First-principles data

Q: What does ωB97M(2)//PBE0-D3(BJ) give for the gas-phase reaction Sb(NEt2)3 → Sb(NHEt)(NEt2)2 + C2H4 (remark: not checked against measurements)?
A: The enthalpy of activation at 298 K (one step) is 261.5 kJ mol⁻¹.

Task: estimate the r2SCAN-D4//ωB97X-D3(BJ) result for the gas-phase dissociative electron attachment e⁻ + C2HF3 → CHF=CF + F⁻ (parent molecule: trifluoroethylene) (remark: not checked against measurements).
Answer: minimum energy thermochemically required for the reaction at 0 K 2.06 eV

Q: What does scalar-relativistic Hartree-Fock give for an isolated neutral O–Ru atom pair (lowest-lying state found, central collision (b = 0), energy in the centre-of-mass frame) (remark: not checked against measurements)?
A: The classical turning point at 1 eV is 1.455 Å, the classical turning point at 3 eV is 1.380 Å, the classical turning point at 10 eV is 1.225 Å, the classical turning point at 30 eV is 1.035 Å, the classical turning point at 100 eV is 0.824 Å and the classical turning point at 300 eV is 0.642 Å.

Task: estimate the r2SCAN+rVV10 result for a free-standing (011) film of 8 cation layers cut from monoclinic (P21/c) HfO2 (with 5 H2O taken up on each face per 37 Å² cell) (remark: not checked against measurements; some molecules are loosely bound and turn easily; sensitive to the arrangement of H; the k-mesh can miss a band edge).
Answer: electron affinity (EA) based on the bulk conduction band edge, averaged over the top and bottom surfaces 0.90 eV

Q: What does a collision-limit estimate on PBE0-D3(BJ) with Lindemann falloff give for the gas-phase reaction Al(C2H5)F2 → Al(C2H5)F + F (remark: not checked against measurements)?
A: The log k upper limit (base 10, k in s⁻¹) at 300 °C and 100 Pa N2 is -40.3.

Task: estimate the PBEsol result for polar orthorhombic (Pca21) HfO2 with Ga on 12.5% of the cation sites and Ta on 12.5% of the cation sites (stress-free, one quasi-random Hf24Ga4Ta4O64 cell, lowest unconstrained path found for polarization reversal in 32 formula units) (remark: not checked against measurements; the saddle is unconfirmed).
Answer: ferroelectric switching barrier 13.4 meV per formula unit

Q: What does HSE06 on r2SCAN geometries give for an O atom (bonded to 1 Ga and 3 Zn; 3.79 Å from the defect) at an O vacancy holding one H (charge -1; as H on metal; the missing O was bonded to 2 In and 1 Zn; nearest metals In at 1.8 Å, In at 1.8 Å, Zn at 2.0 Å, Ga at 3.0 Å and Ga at 3.4 Å) in a-InGaZnO4 obtained at a quenching rate of 3 K ps⁻¹ (remark: such values missed their lab check; a learned potential made the glass; metals trap two of the electrons, and in HSE06 such forms are almost never as stable as charge +1)?
A: The electric quadrupole coupling constant C_Q of the O-17 nucleus is -4.06 MHz.

Task: estimate the LDA result for polar Pca2₁ HfO2 with cation-site Nb and anion-site N fractions of 3.12% and 1.56% respectively (zero external stress, single Hf31NbO63N SQS cell, concerted ferroelectric switching by O migration across the cation layers via Pbcm) (remark: not checked against measurements).
Answer: ferroelectric switching barrier 156.6 meV per formula unit, energy of the polarization-reversed state with respect to the starting state, for a fixed dopant arrangement 2.7 meV per formula unit and half the switched polarization along c 67.1 μC cm⁻²

Task: estimate the HISS result for a Se vacancy near the interface of amorphous HfO2 on monolayer WSe2 (1.6 Å into the monolayer WSe2 from interface 1, at a site bonded to 3 W) (remark: one site in one model; the same calculation in HSE06 missed its lab check).
Answer: ε(0/-1) − E_VBM (monolayer WSe2) 1.04 eV and ε(-1/-2) − E_VBM (monolayer WSe2) 1.73 eV

Task: estimate the ωB97M-V//ωB97X-D3(BJ) result for the gas-phase EI fragmentation pathway RuF2(CO)2 + e⁻ → RuF(CO)2 + F⁺ + 2e⁻ (remark: not checked against measurements; a ground state's spin is unsure).
Answer: minimum energy thermochemically required for the reaction at 0 K 20.74 eV

Q: What does LAK ΔSCF on r2SCAN geometries give for an O atom (of a hydroxyl; neighbours Ga at 1.89 Å (which has 5 O), Ga at 1.94 Å (3 O); H at 0.970 Å; 0.97 Å from the defect) at interstitial H (charge -1; as a hydroxyl; nearest metals Ga at 2.4 Å, Ga at 2.4 Å, Zn at 2.9 Å, Ga at 2.9 Å and Ga at 3.3 Å) in amorphous Ga-Zn oxide (Ga:Zn = 5:1) (remark: a learned potential made the glass; metals trap two of the electrons, and in HSE06 such forms are almost never as stable as charge +1; without the cell's charged background, about 0.2 eV higher per unit of positive charge)?
A: The O 1s XPS binding energy shift vs. the mean over O atoms in the defect-free film is 1.78 eV.

Task: estimate the r2SCAN+rVV10 result for Sc-substituted polar orthorhombic Hf0.5Zr0.5O2 with Sc on 6.25% of cation sites and 1.56% of the O sites vacant to compensate it ((001) film, in-plane biaxial strain +1%, a single quasi-random Hf15Zr15Sc2O63 configuration).
Answer: crystallographic density 7.856 g/cc and effective polar phonon frequency 299 cm⁻¹

Q: What does r2SCAN + Boltzmann transport with a constant mean free path give for CsGa7 in R-3m, rhombohedral (DFT-r2SCAN optimised crystal structure) (remark: not checked against measurements)?
A: The three-axis average of the transverse orbital MR at a field-mean free path product of 100 T nm is 2.5 %, the three-axis average of the transverse orbital MR at a field-mean free path product of 1000 T nm is 83 %, the longitudinal orbital magnetoresistance Δρ/ρ at Bℓ = 100 T nm, averaged over three axes is 1.1 % and the longitudinal orbital magnetoresistance Δρ/ρ at Bℓ = 1000 T nm, averaged over three axes is 20 %.

Task: estimate the r2SCAN+rVV10//rev-vdW-DF2 result for CH2C(O)CHC(C)O adsorbed on Rh(211) (remark: the same calculation in rev-vdW-DF2 missed its lab check; the slab's lower magnetic state isn't used).
Answer: formation energy relative to CH4(g), H2O(g) and H2(g) 5.49 eV

Q: What does rev-vdW-DF2 give for CH2CCHC adsorbed on Co/Si-terminated CoSi(100)?
A: The net QTAIM charge on the adsorbate is -1.81 e, the work function change upon adsorption at one adsorbate per 1.17 nm² is -0.21 eV and the maximum harmonic vibrational wavenumber of the adsorbate is 3081 cm⁻¹.

Task: estimate the rev-vdW-DF2//r2SCAN+rVV10 result for the reaction AsH3(g) → AsH2* + H* (dissociative adsorption; AsH2 goes to the In atom and H to the P atom) at two top atoms that surface each other across a trough (bare In and bare P) on bare InP(110) (1.47 nm² surface cell) (remark: r2SCAN+rVV10 missed its lab check on barriers).
Answer: activation energy Ea measured from the adsorbed state 0.27 eV, ΔE‡ relative to separated reactants -0.26 eV and Ea,rev 0.40 eV